Task: estimate the r2SCAN+U result for BaNi₂HfO₆ (Immm).
Answer: formation energy from the elements -2.26 eV/atom

Q: What does r2SCAN+rVV10 give for YReNSeF2 (P-1)?
A: The formation energy from the elements is -2.31 eV/atom.

Task: estimate the DFT (r2SCAN) result for FeRuAl2 (Fm-3m).
Answer: formation energy from the elements -0.46 eV/atom

Task: estimate the DFT (r2SCAN) result for SrMg₂O₃ (Pmmn).
Answer: formation energy from the elements -2.90 eV/atom

Task: estimate the HSEsol result for Th₃SbAs₃ (P2₁3).
Answer: formation energy from the elements -1.43 eV/atom

Q: What does DFT (r2SCAN) give for Pd₂C (R3̄m)?
A: The formation energy from the elements is 0.24 eV/atom.

Task: estimate the DFT (r2SCAN) result for K₄MnGa₃O₈(OH)₄ (P1).
Answer: formation energy from the elements -1.67 eV/atom

Q: What does r2SCAN+rVV10 give for V₄SiAs₄ (P2₁/m)?
A: The formation energy from the elements is -0.56 eV/atom.

Q: What does DFT (r2SCAN) give for InTiN₂ (Pna2₁)?
A: The formation energy from the elements is -0.70 eV/atom.

Q: What does r2SCAN+rVV10 give for Sc₂SbTe₅ (C2/m)?
A: The formation energy from the elements is -0.92 eV/atom.

Q: What does DFT (r2SCAN) give for CuTiS₂ (P3m1)?
A: The formation energy from the elements is -1.07 eV/atom.

Q: What does DFT (r2SCAN) give for CuGe₂O₅ (P2/m)?
A: The formation energy from the elements is -1.54 eV/atom.

Task: estimate the r2SCAN+rVV10 result for La₂AlSe₅ (P2₁/c).
Answer: formation energy from the elements -1.78 eV/atom

Task: estimate the DFT (r2SCAN) result for Re₅Os₄B (P6₃/mmc).
Answer: formation energy from the elements -0.06 eV/atom

Task: estimate the DFT (r2SCAN) result for BaIr₂O₅ (C2/m).
Answer: formation energy from the elements -1.50 eV/atom

Q: What does r2SCAN+rVV10 give for Ba₂Sr₄PbBiON (Pmmm)?
A: The formation energy from the elements is -1.36 eV/atom.

Q: What does DFT (r2SCAN) give for Ru₃Ge₂ (P2₁/m)?
A: The formation energy from the elements is -0.14 eV/atom.

Task: estimate the DFT (r2SCAN) result for MgAl₂SiN₄ (Pmn2₁).
Answer: formation energy from the elements -1.50 eV/atom

Q: What does r2SCAN+rVV10 give for Li2IrPtCdAl3 (Pmm2)?
A: The formation energy from the elements is -0.66 eV/atom.

Q: What does DFT (r2SCAN) give for Ho₄Ga₂AlSi₂ (P6₃/mmc)?
A: The formation energy from the elements is -0.59 eV/atom.

Task: estimate the r2SCAN+rVV10 result for AlSbSiO₆ (P312).
Answer: formation energy from the elements -2.43 eV/atom

Task: estimate the DFT (r2SCAN) result for Li3Fe2IrAs3 (Pmmn).
Answer: formation energy from the elements -0.49 eV/atom

Task: estimate the DFT (r2SCAN) result for Ba3Ca2O5 (Cm).
Answer: formation energy from the elements -2.85 eV/atom

Task: estimate the DFT (r2SCAN) result for FeAl (P2₁/m).
Answer: formation energy from the elements -0.22 eV/atom
Experiment gives FeAl (B2, Pm-3m) a formation enthalpy of -50 kJ/mol.

Q: What does DFT (r2SCAN) give for Y₂TiAl (P3)?
A: The formation energy from the elements is -0.14 eV/atom.

Q: What does DFT (r2SCAN) give for YAuRu₂O₆ (Cm)?
A: The formation energy from the elements is -1.65 eV/atom.

Task: estimate the DFT (r2SCAN) result for NbGa₃B₂ (P1̄).
Answer: formation energy from the elements -0.31 eV/atom

Task: estimate the DFT (r2SCAN) result for Al2B5 (P6/m).
Answer: formation energy from the elements 0.04 eV/atom

Task: estimate the r2SCAN+rVV10 result for Cr₂SnTe₅ (P2₁/m).
Answer: formation energy from the elements -0.32 eV/atom

Task: estimate the DFT (r2SCAN) result for BaPdSc₂O₆ (P3̄1m).
Answer: formation energy from the elements -2.71 eV/atom

Task: estimate the r2SCAN+rVV10 result for IrP2O5 (C2/m).
Answer: formation energy from the elements -1.74 eV/atom

Task: estimate the r2SCAN+U result for Sr₂LaCoO₅ (Pmma).
Answer: formation energy from the elements -2.79 eV/atom